crystal; symmetry; system; functional; remark; surface energy [J/m²]
(24-1) monoclinic SnBa15O4F24 surface; Cm; -; r²SCAN; -; 0.35
(10-10) hexagonal NiScLaP2 surface; P63mc; no spin; r²SCAN; -; 1.39
(110) tetragonal Ga2MgSiN4 surface; I-42m; -; PBEsol; -; 2.07
(10-10) trigonal Ag3La12NaGe4S28 surface; P3; -; r²SCAN; -; 0.65
MgZrAg; P4/nmm; (001) surface; r²SCAN; -; 0.79
(20-1) monoclinic GaCoFe3 surface; Cm; -; r2SCAN+rVV10; -; 2.31
(210) cubic SiAs4Se8 surface; F-43m; -; r2SCAN+rVV10; perhaps lowered by a distortion; 0.29
(110) orthorhombic Ga3Pt8La3 surface; Immm; -; r2SCAN+rVV10; perhaps lowered by a distortion; 1.36
(110) A15 SnTa3 surface; -; -; r²SCAN; -; 2.22
(221) cubic Zn3Ta surface; Pm-3m; -; r²SCAN; -; 2.30
ZrMoMn; Imma; (110) surface; r²SCAN; -; 2.41
(0001) hexagonal Cu9Mg2Dy surface; P63/mmc; -; r²SCAN; -; 1.43